According to r²SCAN, a Zn atom (bonded to 4 O; 3.98 Å from the defect) at an O vacancy holding one H (charge -1; as H on metal; the missing O was bonded to 3 In; nearest metals In at 1.6 Å, In at 1.9 Å, In at 2.1 Å, Zn at 3.0 Å and Zn at 3.3 Å) in amorphous InGaZnO4 of low density (4.75 g/cm³) (remark: not checked against measurements; a learned potential made the glass; it may ionize in a larger cell; metals trap two of the electrons, and in HSE06 such forms are almost never as stable as charge +1; without the cell's charged background, about 0.2 eV higher per unit of positive charge; with the core hole its sign may differ) has an initial-state Zn 1s binding energy relative to the average for zinc in the defect-free film of 0.01 eV and an initial-state chemical shift of the Zn 1s XPS binding energy from the same atom's defect-free value of -0.07 eV.